Computed values

## hcp Ru(10-10)/3.5 O atoms per nm²/hcp Ru(10-10) junction, stacking from bottom to top, close-packed rows parallel
PBEsol + Landauer transport results
remark: the same calculation in r2SCAN missed its lab check on sharp joins of pure metals; an idealized interface
specific resistance: 0.355 fΩ m²
mean electron reflection probability: 33.3 %
Landauer conductance per area: 0.9393 ×10¹⁵ S/m²

## two-atom system of uncharged Al and Ta in free space, head-on approach along the lowest potential curve found, at the stated c.m. energy
scalar-relativistic Hartree-Fock results
remark: not checked against measurements; lacks spin-orbit coupling, which matters here
distance of closest approach (at 1 eV): 2.064 Å
distance of closest approach (at 3 eV): 1.904 Å
distance of closest approach (at 10 eV): 1.635 Å
distance of closest approach (at 30 eV): 1.335 Å
distance of closest approach (at 100 eV): 1.041 Å

## gas-phase ion-pair formation e⁻ + CoMe2 → CoMe⁺ + CH3⁻ + e⁻
B2GP-PLYP-D3(BJ)//ωB97X-D3(BJ) results
remark: not checked against measurements
thermochemical threshold energy at 0 K: 9.64 eV

## a 2-atom Ag cluster on bare α-Al2O3(0001), lowest form found, unreacted with the surface
DFT (PBEsol) results
remark: the same calculation in r2SCAN+rVV10 missed its lab check; the flat form isn't level
binding energy per atom against isolated adatoms (positive if bound): 1.09 eV
energy to detach one atom as an isolated adatom: 2.17 eV
energy per atom relative to the bulk metal: 1.33 eV
binding energy per atom against free atoms (positive if bound): 1.76 eV